Computed values

Ti<sub>3</sub>Ir<sub>2</sub>Ga<sub>3</sub> (P-62m, No. 189); HSE06 hybrid DFT; calculated E<sub>g</sub> 0.00 eV